## B3 O6 Y1 [#15], (0 0 1) surface
DFT (r2SCAN) results
ionization energy: 6.16 eV

## Cu16 Ga1 O32 Y7 [#3]
hybrid DFT (HSE06) results
maximum on-site magnetic moment: 0.71 μB
magnetization: 0.00 T
E(lowest non-FM order) − E(FM): -2.1 meV per magnetic atom

## C4 Ti1 W3 [#166]
DFT (r2SCAN) results
mean atomic volume: 10.3 Å^3/atom

## Al3 Ga1 O6 [#148]
DFT (r2SCAN) results
density: 4.66 g/cm³
ΔE vs. competing phases: 13 meV per atom
cohesive energy per atom: 6.06 eV per atom

## La2 Na1 Th3 [#164]
DFT (r2SCAN) results
formation energy: 0.03 eV per atom

## C2 Te1 Zr3 [#164]
DFT (r2SCAN) results
density: 7.10 g/cm³
ΔE vs. competing phases: 55 meV per atom
cohesive energy per atom: 6.73 eV per atom
DOS(E_F): 0.31 per eV per atom

## Al2GeO5 [Pnma]
hybrid DFT (HSE06) results
calculated band gap: 5.79 eV

## Bi12 F1 O27 Pd1 Ta3 [#1], (0 0 1) surface
DFT (r2SCAN) results
remark: may be polar
surface energy σ: 0.64 J m⁻²